Computed values

## IGZO (No. 160), chromium incorporated on the gallium sublattice
DD-RSH-CAM results
remark: less sure for a partly filled d or f shell; a charge may not be stable; the host's gap may be too wide; this method missed its lab check
trap level E_t − E_v (+2/+1): 0.28 eV
trap depth E_c − E_t (+2/+1): 4.19 eV
trap level E_t − E_v (0/−1): 4.42 eV
trap depth E_c − E_t (0/−1): 0.04 eV

## isolated system of one neutral hydrogen atom and one neutral oxygen atom, lowest electronic state found, classical scattering by the repulsive part of the potential, H striking O at rest, by laboratory energy
scalar-relativistic r2SCAN results
remark: not checked against measurements
elastic stopping cross section at 106 eV: 4.42 eV Å²
elastic stopping cross section at 319 eV: 5.37 eV Å²
elastic stopping cross section at 1063 eV: 4.52 eV Å²

## gas-phase dissociative electron attachment e⁻ + GeMe2(NH2)2 → GeMe2(NH2)⁻ + NH2
PBE0-D3(BJ)//ωB97X-D3(BJ) results
remark: not checked against measurements
thermochemical threshold at 0 K: 2.49 eV

## atomic Al adsorbed on Al-terminated θ-CuAl2(001) precovered with 2.7 dmap per nm², 1.83 nm² cell, dmap: 1-dimethylamino-2-propoxide
rev-vdW-DF2 results
remark: the surface itself rearranges; the search may have missed a lower arrangement of the layer
adsorption-induced work function shift Δφ: -0.29 eV
maximum harmonic vibrational wavenumber of the adsorbate: 375 cm-1

## methylated a-SiO2 (SiOCH model) with 2.8 Si-CH3 and 1.4 OH per nm², reaction BuNH2 → C4H10N* + H* (by N-H scission, opening one of the surface's Si-O bonds; BuNH2 = butylamine), 1.45 nm² cell
r2SCAN+rVV10 results
remark: one patch of a glass that a learned potential made; the slab may have a lower form
bond distance of the new H-O bond in the final state: 0.99 Å
bond distance of the new N-Si bond in the final state: 1.73 Å

## Ruddlesden–Popper (RP) compound Sr3Sn2O7, stress-free, space group Cmc21, the ideal Ruddlesden-Popper cell's axes a ≤ b
r2SCAN+rVV10 results
remark: not checked against measurements
mean octahedron–anion–octahedron bond angle: 160.7 °
largest departure of a unit-cell angle from 90°: 0.3 °

## lanthanum-doped tetragonal Hf0.5Zr0.5O2 (space group P42/nmc) with La on 12.5% of its cation sites and compensating vacancies on 3.12% of its O sites, stress-free, one quasi-random Hf14Zr14La4O62 cell
DFT (LDA) results
remark: the same calculation in r2SCAN+rVV10 missed its lab check; the tetragonal cell is distorted, and is tetragonal only on average
mean static dielectric constant at fixed strain: 32.9
smallest principal component of the clamped static dielectric tensor: 28.2
ε_2^S (static, ε_1^S ≤ ε_2^S ≤ ε_3^S, principal values): 32.0
greatest principal value of the static relative permittivity tensor at zero strain change: 38.6

## inverse perovskite PbBa3O, r2SCAN structure
r2SCAN + Boltzmann transport with a constant mean free path results
remark: not checked against measurements; without dispersion, so weakly bound layers or chains may lie too far apart; its Fermi surface is small, so slight doping could change this greatly; it has a gap, or nearly one, in some functional, so may be no metal
relative resistivity change in a transverse magnetic field (orbital effect, averaged over three axes, B times mean free path of 100 T nm): 19 %
relative resistivity change in a transverse magnetic field (orbital effect, averaged over three axes, B times mean free path of 1000 T nm): 470 %
longitudinal orbital magnetoresistance Δρ/ρ at Bℓ = 100 T nm, averaged over three axes: 3.3 %
longitudinal orbital magnetoresistance Δρ/ρ at Bℓ = 1000 T nm, averaged over three axes: 15 %

## zinc monoxide, complex of nitrogen incorporated on the oxygen sublattice and nitrogen incorporated on the oxygen sublattice, charge +1, spin 1/2, about C1 symmetry, nucleus: Zn with 3 O at 1.92 to 1.93 Å and 1 N at 2.11 Å, 2.82 Å from the atom with the most spin
PBEsol on HSE06 geometries results
remark: this charge is never the stable one; the isotropic part lacks core polarization
⁶⁷Zn isotropic hyperfine interaction A_iso: 35.3 MHz
Zn-67 anisotropic HFCC A_dip (A∥ = A_iso + 2A_dip): 3.10 MHz

## amorphous In-Ga-Zn oxide (In:Ga:Zn = 5:1:3), O atom (neighbours Ga at 1.84 Å (which has 4 O), In at 2.18 Å (6 O), In at 2.20 Å (6 O), Zn at 2.21 Å (4 O)), defect-free, quenched sample 1, 1 eV broadening, energy scale calibrated to ZnO's measured peak
r2SCAN with a full core hole results
remark: not checked against measurements; a learned potential made the glass
O K-edge XANES peak height (absolute cross section, peak 1 of 2): 1.29 Mb
X-ray absorption cross-section σ at the 2nd of 2 O K-edge peaks: 0.70 Mb

## TiI3 on N/Ti-terminated TiN(100)
RPBE//rev-vdW-DF2 results
remark: the same calculation in rev-vdW-DF2 missed its lab check on binding energies
Gibbs adsorption energy within the harmonic approximation at 200 °C and 10 Pa: -0.40 eV
Gibbs adsorption energy within the harmonic approximation at 300 °C and 10 Pa: -0.11 eV
Gibbs adsorption energy within the harmonic approximation at 400 °C and 10 Pa: 0.18 eV

## isolated system of one neutral silicon atom and one neutral lead atom, lowest electronic state found, the interaction energy over the bare nuclei's repulsion
scalar-relativistic r2SCAN results
remark: not checked against measurements
φ(r = 0.25 Å): 0.161
φ(r = 0.3 Å): 0.125
φ(r = 0.35 Å): 0.0983
φ(r = 0.4 Å): 0.0785
φ(r = 0.45 Å): 0.0631
φ(r = 0.5 Å): 0.0511

## an O vacancy in amorphous In-Ga oxide (In:Ga = 1:1), 180-atom sample no. 1
HISS results
remark: a learned potential made the glass; not checked against measurements; the highest saddle's energy is only estimated
long-range E_m from the lowest-energy site in the +2 charge state: 1.83 eV

## OH/H-terminated Ge(100)-(2×1) (one of each per dimer, all OH on the same side of the dimer row), band of the O-H stretch of OH bonded to Ge (4 modes per cell) at the reacting site before the step O-H* + SiMe3(NMe2) → O-SiMe3* + HNMe2, 1.3 nm² cell
r2SCAN+rVV10 results
remark: not checked against measurements; this method's intensities are noisy on Si and Ge, and weak ones by twofold or more
infrared band strength per cell for out-of-plane polarisation: 71 km/mol

## gas-phase reaction e + RuS → S⁺ + Ru + 2e
ωB97M-V//ωB97X-D3(BJ) results
remark: not checked against measurements; an atom's spin-orbit lowering may be too small
thermochemical threshold at 0 K: 14.31 eV

## Al atom adsorbed on Al-terminated C15-Al2Sc(111), ideal cut, lowest-energy termination
PBEsol + transition-state theory with r2SCAN vibrations results
remark: the same calculation in r2SCAN missed its lab check on pure metals' adatoms
common logarithm of the diffusion coefficient of the individual defect in cm²/s at 300 °C: -10.3
log₁₀ δD (surface mass transport, cm³/s, 100 °C, stoichiometric): -32.3
log₁₀ δD (surface mass transport, cm³/s, 300 °C, stoichiometric): -24.3
log₁₀ δD (surface mass transport, cm³/s, 400 °C, stoichiometric): -22.0

## Ru(chd)(CO)3 adsorbed on Ru/Si-terminated CsCl-type RuSi(110), chd: 1,3-cyclohexadiene
detailed balance with unit sticking on optB88-vdW//rev-vdW-DF2 results
remark: the same calculation in rev-vdW-DF2 missed its lab check on binding energies
common logarithm of the desorption rate coefficient k_des in s⁻¹ at 200 °C: 10.1
common logarithm of the desorption rate coefficient k_des in s⁻¹ at 300 °C: 11.4
common logarithm of the desorption rate coefficient k_des in s⁻¹ at 400 °C: 12.3

## monoclinic hafnium(IV) oxide (No. 14), magnesium incorporated on the hafnium sublattice, charge -1, spin 1/2, about C1 symmetry, nucleus: O with 2 Hf at 1.98 to 2.06 Å and 1 Mg at 2.02 Å, 2.78 Å from the atom with the most spin
DFT-HSE06 results
remark: this charge is never the stable one
PAW-sphere p spin population of the atom: 0.019 electrons

## reaction Ta(N(CH3)2)2(NH2)* → Ta(HN(CH3)2)(N(CH3)2)(NH)* on N-terminated ε-TaN(10-11)
RPBE//rev-vdW-DF2 results
E_a from the adsorbed reactant: 1.24 eV

## reaction AlH3(N(CH3)3)* → AlH2(N(CH3)3)* + H* on Al/Sc-terminated Al3Sc(111) precovered with 16.4 Al per nm², 1.16 nm² cell
optB88-vdW//rev-vdW-DF2 results
remark: the same calculation in rev-vdW-DF2 missed its lab check on clean surfaces' barriers; the barrier may be too high, as the path starts above the reactants' lowest state; the surface itself rearranges
E_TS relative to the gas-phase reactant: -0.76 eV

## CuPt7 (No. 225), (111) top surface, current in that plane and perpendicular to [10-1], single crystal with fully diffuse surfaces
r2SCAN + a Boltzmann size-effect model results
remark: not checked against measurements; its bulk resistivity comes from a calculation that missed its lab check
film resistivity ρ at t = 5 nm, T = 295 K: 13.2 micro-ohm cm
film resistivity ρ at t = 10 nm, T = 295 K: 11.6 micro-ohm cm
film resistivity ρ at t = 20 nm, T = 295 K: 10.8 micro-ohm cm

## L21 InZrCu2
PBEsol + Boltzmann transport with electron-phonon scattering results
remark: the same calculation in r2SCAN missed its lab check on Hall coefficients for a constant mean free path
low-field ordinary Hall constant at 295 K (positive if hole-like): -2.43 ×10⁻¹⁰ m³/C
295 K carrier Hall mobility (phonon scattering only): 16 cm²/Vs

## amorphous Al2O3 with 7.2 OH per nm², reaction CH3S* + H* → MeSH at a full inhibitor layer of methanethiol (bound by MeSH + OH* → CH3S* + H2O; 4.5 per nm²), 1.11 nm² cell
transition-state theory on ωB97M-V//r2SCAN+rVV10 results
remark: r2SCAN+rVV10 missed its lab check on layers' densities and losses; an unconfirmed saddle; one patch of a glass that a learned potential made; the slab has a lower form; with estimated vibrations
log10 of the site-normalised net rate (s⁻¹) at 150 °C, parallel reactions not considered: -3.6
log10 of the site-normalised net rate (s⁻¹) at 250 °C, parallel reactions not considered: 0.3
log10 of the site-normalised net rate (s⁻¹) at 350 °C, parallel reactions not considered: 2.9
log10 of the site-normalised net rate (s⁻¹) at 450 °C, parallel reactions not considered: 4.8

## the gas-phase dissociation TiCl4(CO) → TiCl3(CO) + Cl
PBE0-D3(BJ)//ωB97X-D3(BJ) results
remark: not checked against measurements
energy required to break the bond at T = 0 K: 3.25 eV

## the gas-phase reaction cyclo[C(CH2CH3)(SiH3)CHCHCHCH] → cyclo[C(SiH3)CHCHCHCH] + C2H5
a collision-limit estimate on ωB97M(2)//PBE0-D3(BJ) with Lindemann falloff results
remark: not checked against measurements
lg(k_upper / s⁻¹) at 300 °C, 100 Pa of N2: -6.8

## the gas-phase reaction SiF3Cl → SiF3 + Cl
a collision-limit estimate on ωB97M(2)//PBE0-D3(BJ) results
remark: not checked against measurements
log10 of the upper limit to the high-pressure-limit rate constant (s⁻¹) at 200 °C: -36.8
log10 of the upper limit to the high-pressure-limit rate constant (s⁻¹) at 300 °C: -27.4
log10 of the upper limit to the high-pressure-limit rate constant (s⁻¹) at 400 °C: -20.8

## amorphous In-Zn oxide (In:Zn = 1:1), O atom (bonded to 2 In and 1 Zn; to 2 In and 2 Zn without the defect; 3.07 Å from the defect) at an O vacancy (charge 0; the missing O was bonded to 1 In and 3 Zn; nearest metals Zn at 1.4 Å, Zn at 1.8 Å, Zn at 1.9 Å, In at 2.3 Å and Zn at 3.0 Å)
LAK on r2SCAN geometries results
remark: such values missed their lab check; a learned potential made the glass
¹⁷O quadrupolar coupling constant C_Q: 2.99 MHz

## the reaction CH3OH* → CH3* + OH* on Ir(111) precovered with 1.9 (EtCp) per nm², 1.61 nm² cell
RPBE//rev-vdW-DF2 results
remark: it binds differently on the clean surface; the clean surface's cell may differ in width
change in transition-state energy from the clean surface, with both energies relative to the gas: 0.27 eV

## interstitial H in amorphous In-Ga-Zn oxide (In:Ga:Zn = 1:1:4), charge 0, with H bonded to Zn at 1.83 Å, Zn at 2.09 Å, and 2.21 Å from the nearest O
DFT-r2SCAN results
remark: a learned potential made the glass
Bader net charge on hydrogen: -0.14 e

## gaseous TaCl5(py)⁻, doublet, anion of: pentachloro(pyridine)tantalum
ωB97X-D3(BJ) results
highest chlorine atomic spin population (Hirshfeld): 0.07
Hirshfeld spin population on the pyridine ligand: 0.06

## cleavage of SiCl2CH3* into CH3* and SiCl2* on IrSi(011) terminated by Si (axis convention b < a < c)
rev-vdW-DF2 results
remark: this method missed its lab check
E_a from the adsorbed reactant: 0.95 eV

## amorphous WO3 with 4.1 × 10¹⁴ OH/cm² (model of W native oxide), reaction O-H* + MoO2Cl2 → O-MoO2Cl* + HCl at a full inhibitor layer of acetic acid (bound by AcOH + OH* → C2H3O2* + H2O; 3.4 per nm²), 1.46 nm² cell
rev-vdW-DF2//r2SCAN+rVV10 results
remark: not checked against measurements; an unconfirmed saddle; one patch of a glass that a learned potential made
TS energy relative to separated reactants: 0.81 eV
ΔE‡ (from the adsorbed state): 1.53 eV
increase in TS energy caused by the inhibitor, relative to the uninhibited surface, each at its best site: 0.92 eV